Calculated properties

According to r²SCAN, trigonal Li₂HfN₂ in P3̄m1 has an electron effective mass for density of states calculations of 2.81 m0, a m*e along the lightest axis of 0.52 m0, an electron effective mass in the heaviest direction of 4.26 m0, an interband spacing to the next-higher band at the electron band edge of 2.89 eV, a hole density-of-states effective mass of 1.39 m0 and a hole effective mass in the lightest direction of 0.42 m0.

At the r2SCAN+rVV10 level, tetragonal NaMgBi in P4/nmm shows an electron effective mass for density of states calculations of 0.07 m0, a m*e along the lightest axis of 0.07 m0, an electron effective mass in the heaviest direction of 0.09 m0, an interband spacing to the next-higher band at the electron band edge of 0.45 eV, a hole density-of-states effective mass of 2.22 m0 and a hole effective mass in the lightest direction of 0.27 m0.

According to r2SCAN+rVV10, BaPb3Se4 in Pm-3m has an electron effective mass for density of states calculations of 0.16 m0, a m*e along the lightest axis of 0.18 m0, an electron effective mass in the heaviest direction of 0.18 m0, an interband spacing to the next-higher band at the electron band edge of 0.30 eV, a hole density-of-states effective mass of 0.40 m0 and a hole effective mass in the lightest direction of 0.21 m0.

According to r2SCAN+rVV10, tetragonal CsSnICl₂ in P4/mbm has an electron effective mass for density of states calculations of 0.42 m0, a m*e along the lightest axis of 0.05 m0, an electron effective mass in the heaviest direction of 1.45 m0, an interband spacing to the next-higher band at the electron band edge of 0.64 eV, a hole density-of-states effective mass of 0.13 m0 and a hole effective mass in the lightest direction of 0.05 m0.

At the r2SCAN+rVV10 level, tetragonal Tl₅Se₂Cl in I4/mcm shows an electron effective mass for density of states calculations of 0.27 m0, a m*e along the lightest axis of 0.23 m0, an electron effective mass in the heaviest direction of 0.30 m0, an interband spacing to the next-higher band at the electron band edge of 0.75 eV, a hole density-of-states effective mass of 0.24 m0 and a hole effective mass in the lightest direction of 0.16 m0.

At the r²SCAN level, åkermanite (Ca₂MgSi₂O₇) shows an electron effective mass for density of states calculations of 0.50 m0, a m*e along the lightest axis of 0.49 m0, an electron effective mass in the heaviest direction of 0.56 m0, an interband spacing to the next-higher band at the electron band edge of 1.55 eV, a hole density-of-states effective mass of 7.17 m0 and a hole effective mass in the lightest direction of 1.62 m0.

At the r²SCAN level, orthorhombic SrBeO₂ in Cmce shows an electron effective mass for density of states calculations of 0.51 m0, a m*e along the lightest axis of 0.35 m0, an electron effective mass in the heaviest direction of 0.71 m0, an interband spacing to the next-higher band at the electron band edge of 0.69 eV, a hole density-of-states effective mass of 3.02 m0 and a hole effective mass in the lightest direction of 1.13 m0.

According to r2SCAN+rVV10, orthorhombic Rb₂PdPt₂Te₄ in Fmmm has an electron effective mass for density of states calculations of 1.06 m0, a m*e along the lightest axis of 0.22 m0, an electron effective mass in the heaviest direction of 2.62 m0, an interband spacing to the next-higher band at the electron band edge of 0.64 eV, a hole density-of-states effective mass of 0.78 m0 and a hole effective mass in the lightest direction of 0.33 m0.

According to r2SCAN+rVV10, MgSc2Te2Br4 in C2/m has an electron effective mass for density of states calculations of 1.82 m0, a m*e along the lightest axis of 0.34 m0, an interband spacing to the next-higher band at the electron band edge of 0.34 eV, a hole density-of-states effective mass of 1.85 m0, a hole effective mass in the lightest direction of 0.22 m0 and a maximum eigenvalue of the hole effective-mass tensor of 22.16 m0.

At the r2SCAN+rVV10 level, monoclinic KSn₂Se₄ in Cm shows an electron effective mass for density of states calculations of 0.88 m0, a m*e along the lightest axis of 0.57 m0, an electron effective mass in the heaviest direction of 0.86 m0, an interband spacing to the next-higher band at the electron band edge of 0.68 eV, a hole density-of-states effective mass of 4.98 m0 and a hole effective mass in the lightest direction of 1.54 m0.

According to r2SCAN+rVV10, schafarzikite-type ZnSb₂O₄ has an electron effective mass for density of states calculations of 4.60 m0, a m*e along the lightest axis of 0.63 m0, an electron effective mass in the heaviest direction of 3.66 m0, an interband spacing to the next-higher band at the electron band edge of 0.33 eV, a hole density-of-states effective mass of 6.29 m0 and a hole effective mass in the lightest direction of 1.89 m0.

At the r²SCAN level, orthorhombic Ga₃AsS₃ in Amm2 shows an electron effective mass for density of states calculations of 0.20 m0, a m*e along the lightest axis of 0.17 m0, an electron effective mass in the heaviest direction of 0.25 m0, an interband spacing to the next-higher band at the electron band edge of 0.13 eV, a hole density-of-states effective mass of 5.24 m0 and a hole effective mass in the lightest direction of 0.42 m0.

At the r²SCAN level, orthorhombic NaTiON in Pmmn shows an electron effective mass for density of states calculations of 1.30 m0, a m*e along the lightest axis of 0.15 m0, an interband spacing to the next-higher band at the electron band edge of 2.19 eV, a hole density-of-states effective mass of 1.15 m0, a hole effective mass in the lightest direction of 0.14 m0 and an energy separation between the highest and second-highest valence bands at the VBM k-point of 1.20 eV.

According to r2SCAN+rVV10, rhombohedral Ba₂PCl in R3̄m has an electron effective mass for density of states calculations of 1.14 m0, a m*e along the lightest axis of 0.46 m0, an electron effective mass in the heaviest direction of 0.49 m0, an interband spacing to the next-higher band at the electron band edge of 2.57 eV, a hole density-of-states effective mass of 10.82 m0 and a hole effective mass in the lightest direction of 2.83 m0.

According to r2SCAN+rVV10, rhombohedral CaGe₃Te₄ in R3m has an electron effective mass for density of states calculations of 0.48 m0, a m*e along the lightest axis of 0.15 m0, an electron effective mass in the heaviest direction of 0.42 m0, an interband spacing to the next-higher band at the electron band edge of 0.00 eV, a hole density-of-states effective mass of 2.80 m0 and a hole effective mass in the lightest direction of 0.44 m0.

At the r2SCAN+rVV10 level, rhombohedral TlOBr in R3̄m shows an electron effective mass for density of states calculations of 0.148 m0, a m*e along the lightest axis of 0.139 m0, an electron effective mass in the heaviest direction of 0.168 m0, an interband spacing to the next-higher band at the electron band edge of 2.23 eV, a hole density-of-states effective mass of 6.802 m0 and a hole effective mass in the lightest direction of 2.458 m0.

At the r2SCAN+D4 level, orthorhombic ThGeTe₄ in Cmc2₁ shows an electron effective mass for density of states calculations of 0.52 m0, a minimum CB to CB+1 separation ΔE_min around the CBM of 0.00 eV, a m*e along the lightest axis of 0.29 m0, an electron effective mass in the heaviest direction of 0.75 m0, an interband spacing to the next-higher band at the electron band edge of 0.10 eV and a hole density-of-states effective mass of 1.63 m0.

At the r²SCAN level, cubic AgSbSe₂ in Fd3̄m shows an electron effective mass for density of states calculations of 0.74 m0, a m*e along the lightest axis of 0.19 m0, an electron effective mass in the heaviest direction of 0.19 m0, an interband spacing to the next-higher band at the electron band edge of 0.31 eV, a hole density-of-states effective mass of 2.45 m0 and a hole effective mass in the lightest direction of 0.36 m0.

At the r²SCAN level, tetragonal Ac₂ThO₄Te in P4/mmm shows an electron effective mass for density of states calculations of 0.58 m0, a m*e along the lightest axis of 0.53 m0, an electron effective mass in the heaviest direction of 0.86 m0, an interband spacing to the next-higher band at the electron band edge of 0.49 eV, a hole density-of-states effective mass of 6.96 m0 and a hole effective mass in the lightest direction of 0.46 m0.

According to r²SCAN, orthorhombic Ga₇Si₂P₇ in Pmm2 has an electron effective mass for density of states calculations of 1.23 m0, a m*e along the lightest axis of 0.37 m0, an electron effective mass in the heaviest direction of 0.55 m0, an interband spacing to the next-higher band at the electron band edge of 0.46 eV, a hole density-of-states effective mass of 0.86 m0 and a hole effective mass in the lightest direction of 0.23 m0.

According to r2SCAN+D4, beta-PtI₂ has an electron effective mass for density of states calculations of 2.83 m0, a minimum CB to CB+1 separation ΔE_min around the CBM of 0.00 eV, a m*e along the lightest axis of 0.52 m0, an electron effective mass in the heaviest direction of 2.53 m0, an interband spacing to the next-higher band at the electron band edge of 0.04 eV and a hole density-of-states effective mass of 6.06 m0.

According to r2SCAN+rVV10, orthorhombic InSeBr in Pmmn has an electron effective mass for density of states calculations of 0.98 m0, a m*e along the lightest axis of 0.47 m0, an electron effective mass in the heaviest direction of 0.79 m0, an interband spacing to the next-higher band at the electron band edge of 0.09 eV, a hole density-of-states effective mass of 1.91 m0 and a hole effective mass in the lightest direction of 0.28 m0.

According to r2SCAN+rVV10, monoclinic CuSe₂Cl in P2₁/c has an electron effective mass for density of states calculations of 0.95 m0, a m*e along the lightest axis of 0.65 m0, an electron effective mass in the heaviest direction of 1.94 m0, an interband spacing to the next-higher band at the electron band edge of 0.50 eV, a hole density-of-states effective mass of 3.29 m0 and a hole effective mass in the lightest direction of 0.99 m0.

According to r²SCAN, rhombohedral Na₃SbS₃ in R3m has an electron effective mass for density of states calculations of 1.52 m0, a m*e along the lightest axis of 0.61 m0, an electron effective mass in the heaviest direction of 0.85 m0, an interband spacing to the next-higher band at the electron band edge of 0.52 eV, a hole density-of-states effective mass of 9.92 m0 and a hole effective mass in the lightest direction of 2.87 m0.